Computed values

| formula | symmetry | functional | density of states within about 0.2 eV of the Fermi level [states/eV per atom] |
|---|---|---|---|
| SrMgZnGa2 | I-4m2 | vdW-DF-cx | 0.425 |